First-principles data

Compound, Space group, System, experiment, Functional, Result
LaNa₂O₄Y, P2/m, -, -, MACE-MPA-0 (machine-learned potential), arithmetic mean of the Voigt and Reuss shear moduli 43.50 GPa; VRH Young's modulus 107.9 GPa; Poisson's ratio from the Hill-averaged bulk and shear moduli 0.240; longitudinal wave speed c_L in a polycrystal 5.292 km/s; v_t (polycrystal) 3.093 km/s; θ_D from elastic constants 410.3 K
Al8Pb, I4/mmm, -, -, PET-MAD-S 1.6 (machine-learned potential), arithmetic mean of the Voigt and Reuss shear moduli 20.02 GPa; VRH Young's modulus 55.24 GPa; elastic stiffness coefficient c11 96.78 GPa; elastic stiffness coefficient c12 69.61 GPa; elastic stiffness coefficient c13 62.69 GPa; elastic stiffness coefficient c33 107.1 GPa
HfMoSi, P6̄2m, -, -, PET-OMat-S (machine-learned potential), arithmetic mean of the Voigt and Reuss shear moduli 90.18 GPa; VRH Young's modulus 232.1 GPa; elastic stiffness coefficient c11 299.1 GPa; elastic stiffness coefficient c12 125.9 GPa; elastic stiffness coefficient c13 134.6 GPa; elastic stiffness coefficient c33 248.8 GPa
Mn2CuSnS4, I-42m, -, -, MACE-MPA-0 (machine-learned potential), arithmetic mean of the Voigt and Reuss shear moduli 10.19 GPa; VRH Young's modulus 28.55 GPa; Poisson's ratio from the Hill-averaged bulk and shear moduli 0.401; longitudinal wave speed c_L in a polycrystal 3.961 km/s; v_t (polycrystal) 1.609 km/s; θ_D from elastic constants 193.1 K
Al₂Co₅Ti₃, P4/mmm, -, -, PET-OMat-S (machine-learned potential), arithmetic mean of the Voigt and Reuss shear moduli 77.02 GPa; VRH Young's modulus 199.7 GPa; elastic stiffness coefficient c11 242.7 GPa; elastic stiffness coefficient c12 126.1 GPa; elastic stiffness coefficient c13 122.0 GPa; elastic stiffness coefficient c33 244.7 GPa
Ga₂Mo₃Ru₃, R3m, -, -, PET-MAD-S 1.6 (machine-learned potential), arithmetic mean of the Voigt and Reuss shear moduli 100.5 GPa; VRH Young's modulus 265.3 GPa; elastic stiffness coefficient c11 383.7 GPa; elastic stiffness coefficient c12 180.1 GPa; elastic stiffness coefficient c13 171.8 GPa; elastic stiffness coefficient c33 387.6 GPa
FPbSbZn, P4/nmm, -, -, SevenNet-0 (machine-learned potential), arithmetic mean of the Voigt and Reuss shear moduli 7.41 GPa; VRH Young's modulus 21.05 GPa; elastic stiffness coefficient c11 59.48 GPa; elastic stiffness coefficient c12 30.12 GPa; elastic stiffness coefficient c13 39.52 GPa; elastic stiffness coefficient c33 65.41 GPa
Ca₄Co₃Ni, Pmm2, -, -, PET-OMat-S (machine-learned potential), arithmetic mean of the Voigt and Reuss shear moduli 22.49 GPa; VRH Young's modulus 57.35 GPa; Poisson's ratio from the Hill-averaged bulk and shear moduli 0.275; longitudinal wave speed c_L in a polycrystal 4.429 km/s; v_t (polycrystal) 2.468 km/s; θ_D from elastic constants 290.9 K
ordered Ge₀.₂Si₀.₈, I4₁/amd, -, "Ge0.2Si0.8 (alloy, Fd-3m): Young's modulus = 141 GPa (polycrystal, n-type, spark plasma sintered, nanoindentation)", DFT (r2SCAN), arithmetic mean of the Voigt and Reuss shear moduli 66.72 GPa; VRH Young's modulus 161.2 GPa; elastic stiffness coefficient c11 189.4 GPa; elastic stiffness coefficient c12 29.44 GPa; elastic stiffness coefficient c13 57.81 GPa
Mn3Al3SiGe2, Amm2, -, -, MACE-MPA-0 (machine-learned potential), arithmetic mean of the Voigt and Reuss shear moduli 85.26 GPa; VRH Young's modulus 207.4 GPa; highest phonon frequency at q = 0 for the cell used in the calculation 405.3 cm^-1; energy difference ΔE with respect to the Fmm2 ordered configuration 1.767 meV atom⁻¹; Poisson's ratio from the Hill-averaged bulk and shear moduli 0.216; longitudinal wave speed c_L in a polycrystal 6.199 km/s
O₃SeZn₄, I4̄2m, at the lattice parameters of Zn₄O₃S, -, MACE-MPA-0 (machine-learned potential), arithmetic mean of the Voigt and Reuss shear moduli 31.12 GPa; VRH Young's modulus 86.37 GPa; elastic stiffness coefficient c11 156.4 GPa; elastic stiffness coefficient c12 119.9 GPa; elastic stiffness coefficient c13 116.0 GPa; elastic stiffness coefficient c33 140.3 GPa
Al₂K₂S₃Te, C2, -, -, PET-OMat-S (machine-learned potential), arithmetic mean of the Voigt and Reuss shear moduli 11.22 GPa; VRH Young's modulus 29.70 GPa; Poisson's ratio from the Hill-averaged bulk and shear moduli 0.323; longitudinal wave speed c_L in a polycrystal 4.102 km/s; v_t (polycrystal) 2.098 km/s; θ_D from elastic constants 227.8 K
Eu₄MgSr, P4/mmm, at the lattice parameters of SrCa₄Mg, -, MACE-MPA-0 (machine-learned potential), arithmetic mean of the Voigt and Reuss shear moduli 11.93 GPa; VRH Young's modulus 29.15 GPa; elastic stiffness coefficient c11 34.00 GPa; elastic stiffness coefficient c12 6.32 GPa; elastic stiffness coefficient c13 13.97 GPa; elastic stiffness coefficient c33 21.35 GPa
Ir₃V, I4/mmm, -, -, PET-OMat-S (machine-learned potential), arithmetic mean of the Voigt and Reuss shear moduli 191.8 GPa; VRH Young's modulus 479.2 GPa; elastic stiffness coefficient c11 489.3 GPa; elastic stiffness coefficient c12 241.5 GPa; elastic stiffness coefficient c13 219.3 GPa; elastic stiffness coefficient c33 527.3 GPa
C₃Ge₇Si₆, R3m, -, -, MACE-MPA-0 (machine-learned potential), arithmetic mean of the Voigt and Reuss shear moduli 38.81 GPa; VRH Young's modulus 101.8 GPa; elastic stiffness coefficient c11 135.6 GPa; elastic stiffness coefficient c12 59.80 GPa; elastic stiffness coefficient c13 58.92 GPa; elastic stiffness coefficient c33 188.9 GPa
Cu₄GeTe₅, R3̄m, -, -, DFT (r2SCAN), arithmetic mean of the Voigt and Reuss shear moduli 31.33 GPa; VRH Young's modulus 82.16 GPa; elastic stiffness coefficient c11 112.1 GPa; elastic stiffness coefficient c12 49.86 GPa; elastic stiffness coefficient c13 55.90 GPa; elastic stiffness coefficient c33 105.8 GPa